Mn2SiSe4 (Cmmm, orthorhombic) / HSE06 hybrid DFT (remark: doubtful) / calculated bandgap 0.82 eV
CaPt3B (P-6m2, hexagonal) / vdW-DF-C09 / near-Fermi-level density of states (DOS, window half-width ≈ 0.2 eV) 0.143 states/eV per atom
Sn2GeSi (P-4m2), at 2 GPa / r2SCAN meta-GGA / calculated direct gap E_g,dir 0.491 eV
SrPd2Pt2Ag (Imm2, orthorhombic) / vdW-DF-cx+U / near-Fermi-level density of states (DOS, window half-width ≈ 0.2 eV) 0.613 states/eV per atom